Computed values

PBEsol ΔSCF on r2SCAN+rVV10 geometries predicts that a C atom (bonded to H, 2 C and Hf; C-C 1.41 to 1.42 Å, C-Hf 2.53 Å; one of 5 alike) of intact adsorbed HfCp2Cl2 on hydroxylated monoclinic ZrO2(-111), with 4.5 bridging OH per nm² (coverage 0.75 per nm²) (remark: its lab check passed, but had no case like this; partly dissociated, with a bond stretched by over 18%; at best metastable, as a reacted form is lower; a bond of the surface opens) has a core-level C 1s binding energy (from the vacuum level of the adsorbate-free surface, calibrated to one measured line) of 289.28 eV.

r2SCAN+rVV10 gives antipolar orthorhombic Pbca ZrO2 with a zinc cation fraction of 3.12% and a compensating oxygen-vacancy concentration of 1.56% of O sites (clamped to the polar phase's (111) plane at +2% biaxial strain, in its own lowest orientation, one quasi-random Zr31ZnO63 cell) (remark: not checked against measurements) an energy relative to the polar Pca21 film of 5.5 meV per formula unit.

LC-ωPBE-D3(BJ)/SMD//B3LYP-D4 predicts that Si-Cl bond cleavage in Si(SiH3)3-Cl (cluster model of halogen-etched Si) by aqueous HF2⁻ (no further explicit waters, etchant at 1 mol/L, associative path) (remark: this method missed its lab check; rough, as its top isn't a saddle; with so few waters the barrier may be far off) has a Gibbs energy barrier at 25 °C (largest rise from the reactants or any minimum reached first) of 30.6 kJ/mol and a log10 of the Eyring rate per bond in s⁻¹ (25 °C, 1 mol/L of etchant) of 7.4.

PBEsol ΔSCF on r2SCAN geometries predicts that the point defect Te_As in CuAu-I ordered In0.5Ga0.5As (space group P-4m2, No. 115) (In and Ga in alternate (001) planes (the real alloy is mostly random), charge +1, atom: In with 3 As at 2.60 to 2.61 Å and 1 Te at 2.85 Å, 2.9 Å from the defect) (remark: such values missed their lab check, which had only other elements; one k-point can split like atoms by about 0.3 eV) has a core-level In 3d binding-energy shift (relative to the perfect crystal) of 0.39 eV.

HSE06-D3(BJ)//r2SCAN+rVV10 gives the etch reaction FeCl2(s) + 2 HI(g) → FeI2(g) + 2 HCl(g) of FeCl2 (bulk) (space group C2/m) (remark: only r2SCAN+rVV10 has a lab check's verdict) an overall reaction energy per atom removed of 1.97 eV.

r2SCAN+rVV10 gives the band of the bend of CH bonded to two C and Hf (mixed with the bend of OH bonded to two Hf; the 6th highest in wavenumber of 6 such; 7 modes per cell) at the reacting site after the step O-H* + HfCp2Cl2 → O-Hf(C5H5)2Cl* + HCl on hydroxylated monoclinic HfO2(-111) with terminal and bridging OH densities of 2.3 and 2.3 nm⁻² respectively (1.3 nm² cell) (remark: such values missed their lab check in r2SCAN+rVV10; the product may have lower forms) a harmonic wavenumber of the band's lowest mode of 808 cm-1 and a harmonic wavenumber of the band's highest mode of 840 cm-1.

optB88-vdW//rev-vdW-DF2 gives the reaction Cu(cyclo[CCHCHCHCH])* → Cu* + cyclo[CCHCHCHCH]* on Al/Cu-terminated η2-CuAl(001) (axes b < c < a) (remark: this method puts whole depositions too far uphill) a reaction energy (each species adsorbed separately) of -0.12 eV.

r2SCAN+rVV10 gives the reaction O-In(acac)2* + H2O → O-In(OH)(acac)* + Hacac (co-reactant's ligand exchange; following O-H* + In(acac)3 → O-In(acac)2* + Hacac; the grafted In is bonded to one O and one OH of the surface) on hydroxylated wurtzite ZnO(0001), with 5.6 bridging OH per nm² (1.08 nm² cell) (remark: this method missed its lab check on barriers; a lower path may exist; the polar slab has an unscreened field) an activation barrier (from an intermediate) of 1.03 eV, a transition-state energy (relative to the separated reactants) of -0.18 eV, a reverse barrier (from an intermediate) of 0.96 eV and an overall barrier (largest rise from any state to a later one, desorption included) of 2.06 eV.

DFT-r2SCAN gives atomic Mg incorporated interstitially in a-C:H ([H] = 36 at.%) (charge +1, mean over cells' lowest sites) (remark: this method missed its lab check; the glass is a bond-switching model; charge or spin leaves the guest in some cells) a distance from Mg to its nearest atom of 2.05 Å.

HSE06 (relaxed in HSE06) predicts that hydrogen interstitial (H_i) in amorphous InGaZnO4 (168-atom sample no. 4, Fermi level at the conduction band minimum, against ½H2) (remark: a learned potential made the glass; the activation energy is too high, to judge by measurements) has a lowest formation energy plus long-range migration barrier (charge +1) of 0.39 eV.

DFT-r2SCAN predicts that As on Ga's site with added H near the interface of Al2O3 on cation-terminated In0.5Ga0.5As(001) (9.3 Å into the In0.5Ga0.5As from interface 2, the lower cation-terminated (001) face of In0.5Ga0.5As against Al2O3) (remark: one site in one model; the passivant doesn't stay bonded at the defect; not checked against measurements) has a passivation reaction energy (negative if exothermic) exchanging atoms with H2 molecules (Fermi level at mid-gap of In0.5Ga0.5As) of 0.20 eV.

RPBE//r2SCAN+rVV10 predicts that a neutral Bi atom on Ge's site in Cl-covered Ge(110) (1.36 nm² cell) (remark: r2SCAN+rVV10 missed its lab check; includes the strain of a crowded layer) has a segregation energy from the sixth atomic layer to the top atomic layer (negative if favourable) of -0.87 eV, a segregation energy from the sixth atomic layer to the second atomic layer (negative if favourable) of -0.64 eV, a segregation energy from the sixth atomic layer to the third atomic layer (negative if favourable) of -0.21 eV, a segregation energy from the sixth atomic layer to the fourth atomic layer (negative if favourable) of -0.12 eV and a segregation energy from the sixth atomic layer to the top atomic layer, with that site's Cl gone to the gas as ½ Cl2 (negative if favourable) of -0.98 eV.

rev-vdW-DF2 gives the reaction Rh(Me-amd)(CO)2* → Rh(Me-amd)(CO)* + CO* on Rh(111) precovered with 5.1 C2H5 per nm² (1.57 nm² cell, Me-amd: N,N'-dimethylacetamidinate) (remark: this method missed its lab check on clean surfaces' barriers; any barrier to entering the layer is left out) an energy of the transition state relative to the gas-phase reactant of -1.50 eV.

transition-state theory on r2SCAN+rVV10 predicts that the reaction Si3H8(g) → Si2H5* + SiH3* (dissociative adsorption; Si2H5 goes to the Si adatom and SiH3 to the Si rest atom) at an adatom and the nearest rest atom (bare Si and bare Si) on clean Si(111)-2×2 with adatoms (1.54 nm² cell) (remark: this method missed its lab check on barriers) has a log10 of the rate of crossing the barrier in s⁻¹ (from the gas at 1 Torr, per free site, 400 °C) of 0.7, a log10 of the rate of crossing the barrier in s⁻¹ (from the gas at 1 Torr, per free site, 600 °C) of 0.8, a log10 of the rate of crossing the barrier in s⁻¹ (from the gas at 1 Torr, per free site, 800 °C) of 0.8, a log10 of the rate of crossing the barrier in s⁻¹ (from the gas at 1 Torr, per free site, 1000 °C) of 0.9, a log10 of the rate constant of crossing the barrier in s⁻¹ (from the adsorbed state, 400 °C) of 8.7 and a log10 of the rate constant of crossing the barrier in s⁻¹ (from the adsorbed state, 600 °C) of 9.4.

DFT-r2SCAN gives an O atom (bonded to 3 In and 1 Zn; 3.46 Å from the defect) at an O vacancy (charge 0; the missing O was bonded to 1 In and 2 Zn; nearest metals In at 1.2 Å, Zn at 1.8 Å, Zn at 1.8 Å, In at 3.4 Å and Zn at 3.5 Å) in indium zinc oxide (amorphous, 1 In per 1 Zn) (remark: not checked against measurements; a learned potential made the glass; with the core hole its sign may differ) an initial-state O 1s binding-energy shift (relative to its element's mean in the defect-free film) of 0.35 eV and an initial-state O 1s binding-energy shift (relative to the same atom without the defect) of 0.01 eV.

harmonic transition-state theory on optB88-vdW//rev-vdW-DF2 gives the reaction Ti(N(CH3)2)2Cl2* → Ti(N(CH3)2)2Cl* + Cl* on Si-terminated C49-TiSi2(021) (axes a < c < b) (remark: the same calculation in rev-vdW-DF2 missed its lab check on barriers; no saddle, as the path falls straight to the products) a log10 of the forward rate constant in s⁻¹ (200 °C) of 10.8, a log10 of the forward rate constant in s⁻¹ (300 °C) of 11.0, a log10 of the forward rate constant in s⁻¹ (400 °C) of 11.2, a log10 of the backward rate constant in s⁻¹ (300 °C, per site at unit coverages) of 8.0 and a log10 of the reaction probability per collision from the gas (300 °C) of 0.0.

DFT-HSE06 predicts that the point defect Nb_Al in α-alumina (space group R-3c, No. 167) (charge +1, spin 1/2, about C1 symmetry, nucleus: Al with 6 O at 1.84 to 1.98 Å, 3.29 Å from the atom with the most spin) (remark: the isotropic part lacks core polarization) has an isotropic ²⁷Al hyperfine coupling a of 20.2 MHz and an axial ²⁷Al hyperfine coupling b (A∥ = a + 2b) of 1.36 MHz.

r2SCAN-D4/SMD//B3LYP-D4 with no outer waters and a literature proton hydration energy gives the aqueous equilibrium [Fe(C2H3O2)(H2O)5]⁺ ⇌ [Fe(C2H3O2)(OH)(H2O)4] + H⁺ (ligand, in any protonation state: acetate) (remark: the same calculation in ωB97M-V/SMD missed its lab check; the method's mean absolute error on like measurements is 4.0 log units) a pKa at 25 °C of 9.6.

r2SCAN ΔSCF on r2SCAN+rVV10 geometries predicts that an F atom (in F3Nb; bonded to Nb; one of 3 alike) of the adsorbed product of the step O-H* + O-NbF4* → (O)2NbF3* + HF (earlier: NbF5 monomer binds at O-H and loses F as HF) on amorphous SiO2 with a surface OH density of 4.1 nm⁻² (coverage 0.69 per nm²) (remark: not checked against measurements; one small patch, and a learned potential made the glass; the surface is metastable, as it has a lower form; the product may have lower forms) has a core-level F 1s binding-energy shift (relative to F bonded to Nb in gaseous NbF5, a mean over 5 such atoms) of -1.85 eV, an initial-state part of the F 1s shift (relative to F bonded to Nb in gaseous NbF5, a mean over 5 such atoms) of -0.72 eV and a final-state (screening) part of the F 1s shift (relative to F bonded to Nb in gaseous NbF5, a mean over 5 such atoms) of -1.13 eV.

PBE0-D3(BJ)/SMD//B3LYP-D4 predicts that the aqueous cleavage of the In-N bond of In(OH)2(H2O)-NHIn(OH)2(H2O) (a cluster model of InN) by HF with H3O⁺ (3 further explicit waters, etchant at 1 mol/L, its parts already together, a path on which the metal first binds the new group) (remark: this method missed its lab check; includes the metal's uptake of water; the metal may hold too few waters; forms with a further bridge, which can be much lower, were left out) has a Gibbs energy of the first transition state relative to the separated reactants (In-F forms, 25 °C) of -65.9 kJ/mol and a Gibbs energy of the product complex relative to the separated reactants (25 °C) of -126.4 kJ/mol.

DFT-r2SCAN predicts that an O atom (bonded to 4 In; 3.97 Å from the defect) at interstitial H (charge -1; as H on metal; nearest metals In at 1.8 Å, In at 1.9 Å, Zn at 2.2 Å, Zn at 3.5 Å and In at 3.5 Å) in amorphous In-Zn oxide (In:Zn = 5:1) (remark: such values missed their lab check; a learned potential made the glass; usually not the lowest form at this charge) has a quadrupole coupling C_Q of ¹⁷O of -2.57 MHz and a field-gradient asymmetry η of 0.81.

harmonic transition-state theory on optB88-vdW//rev-vdW-DF2 gives the surface step Al(C2H5)3Cl* + RuCl(CO)3* → Al(C2H5)2Cl* + Ru(C2H5)Cl(CO)3* on the Al/Ru-terminated (110) face of RuAl (remark: the same calculation in rev-vdW-DF2 missed its lab check on barriers; a bond is so stretched that an adsorbate may be little more than its pieces; a lower path, on which other bonds change too, may exist; the barrier may be far too high, as the path may not begin at the reactant's lowest pose; only an estimate, as no saddle converged) a log10 of the forward rate constant in s⁻¹ (200 °C, per site at unit coverages) of -8.1, a log10 of the forward rate constant in s⁻¹ (300 °C, per site at unit coverages) of -4.6 and a log10 of the forward rate constant in s⁻¹ (400 °C, per site at unit coverages) of -2.1.

ωB97X-D3(BJ) predicts that an intermediate of the gas-phase ligand exchange Ta(CH3O)5 + Al(CH3)3 → Ta(CH3O)4(CH3) + Al(CH3O)(CH3)2 (singlet, with both the old and the new bonds) has a Ta-O distance (bond that the reaction breaks) of 2.12 Å, a Ta-O Mayer bond order (bond that the reaction breaks) of 0.52, a Al-C distance (bond that the reaction breaks) of 2.08 Å, a Al-C Mayer bond order (bond that the reaction breaks) of 0.70, a Ta-C distance (bond that the reaction forms) of 2.50 Å and a Ta-C Mayer bond order (bond that the reaction forms) of 0.46.

RPBE//rev-vdW-DF2 gives the dissociation of adsorbed N2H4 into 2 adsorbed NH2 on Ru(0001) with 2.9 preadsorbed CH2CHCH2 per nm² (1.02 nm² cell) an activation barrier from the adsorbed reactant of 0.49 eV, a reverse activation barrier from the separately adsorbed products of 2.22 eV and an energy of the transition state less that on the clean surface, both relative to the gas of 0.98 eV.

r2SCAN ΔSCF on r2SCAN+rVV10 geometries gives a Cl atom (in AlCl; bonded to Al) of the adsorbed product of the step O-H* + O-AlMeCl* → (O)2AlCl* + CH4 (earlier: AlMe2Cl monomer binds at O-H and loses Me as CH4) on hydroxylated (0001) surface of hexagonal La2O3 with 10.0 OH groups per nm² (coverage 0.83 per nm²) (remark: not checked against measurements; one of several forms of this termination; the surface is metastable, as it has a lower form; the product may have lower forms; a little less sure, as it converged slowly) a core-level Cl 2p3/2 binding-energy shift (relative to Cl bonded to Al in gaseous AlMe2Cl) of -2.78 eV and a final-state (screening) part of the Cl 2p3/2 shift (relative to Cl bonded to Al in gaseous AlMe2Cl) of -0.91 eV.

PBE0-D3(BJ)/SMD//B3LYP-D4 predicts that the wet-etch step in which aqueous HF2⁻ and NH4⁺ together break the Hf-O bond of the HfO2 model Hf(OH)3-OHf(OH)3 (3 further explicit waters, etchant at 1 mol/L, its parts already together, a path on which the metal first binds the new group) (remark: this method missed its lab check; includes the metal's uptake of water; the metal may hold too few waters; forms with a further bridge, which can be much lower, were left out) has a Gibbs energy of the reactant complex relative to the separated reactants (25 °C) of -74.1 kJ/mol, a Gibbs energy of the first intermediate relative to the separated reactants (with the bond whole and a new group other than water on the metal, 25 °C) of -138.2 kJ/mol, a Gibbs energy of the second transition state relative to the separated reactants (Hf-F forms, 25 °C) of -91.4 kJ/mol, a Gibbs energy of the second intermediate relative to the separated reactants (with the bond whole and a new group other than water on the metal, 25 °C) of -147.1 kJ/mol, a Gibbs energy of the third transition state relative to the separated reactants (Hf-O breaks, 25 °C) of -96.3 kJ/mol and a Gibbs energy of the product complex relative to the separated reactants (25 °C) of -133.3 kJ/mol.

DFT-r2SCAN predicts that an In atom (bonded to 6 O; to 5 O without the defect; 2.49 Å from the defect) at an O vacancy (charge +2; the missing O was bonded to 1 In and 2 Ga; nearest metals Ga at 2.1 Å, Ga at 2.4 Å, In at 2.5 Å, Ga at 3.6 Å and Ga at 3.6 Å) in indium gallium oxide (amorphous, 1 In per 5 Ga) (remark: not checked against measurements; a learned potential made the glass; includes a lasting rearrangement of the glass; without the cell's charged background, about 0.2 eV higher per unit of positive charge; with the core hole its sign may differ) has an initial-state In 1s binding-energy shift (relative to its element's mean in the defect-free film) of 0.23 eV and an initial-state In 1s binding-energy shift (relative to the same atom without the defect) of 0.35 eV.

transition-state theory on r2SCAN+rVV10 gives one Co atom coadsorbed with 0.25 monolayer of O on Cu(111) (remark: not checked against measurements; the adatom is metastable, as it's lower once it enters or rearranges the surface; a lower route may have been missed; the added element's arrangement is assumed) a rate per path of hopping in the easiest direction (25 °C) of 0.22 s⁻¹, a rate per path of hopping in the easiest direction (100 °C) of 110 s⁻¹, a rate per path of hopping in the easiest direction (250 °C) of 120000 s⁻¹ and a rate per path of hopping in the easiest direction (400 °C) of 6.1e+06 s⁻¹.

r2SCAN+rVV10 gives one Sn atom on free-standing monolayer 1H-MoTe2 with one Mo vacancy (where it lands) a Bader charge of Sn of 0.56 e, a Hirshfeld moment of Sn of 0.00 μB, a net spin moment of 0.0 μB and a shortest Sn-Te distance of 2.82 Å.

r2SCAN with HSE06 band edges predicts that the point defect Rh_Al in YAG (YAG) (space group Ia-3d, No. 230) (on the 16a site with 6 O neighbours at a mean 1.92 Å) (remark: less sure for a partly filled d or f shell; the host's gap may be too narrow) has a transition level above valence band (-1/-2) of 5.52 eV and a transition level below conduction band (-1/-2) of 0.74 eV.

DFT-r2SCAN predicts that interstitial Ar in rutile GeO2 (space group P42/mnm) (in the lowest form on its migration path) (remark: not checked against measurements) has a relaxation volume (charge 0) of 22.7 Å³.

PBEsol on HSE06 geometries predicts that the Ca_Al–Sc_Al complex in aluminum nitride (AlN) (charge 0, spin 1/2, about C1 symmetry, nucleus: Al with 4 N at 1.86 to 1.90 Å, 1.9 Å from the atom with the most spin) has a quadrupole coupling eQVzz/h of ²⁷Al of 5.03 MHz and a net spin on the atom (in its Voronoi cell) of -0.002 electrons.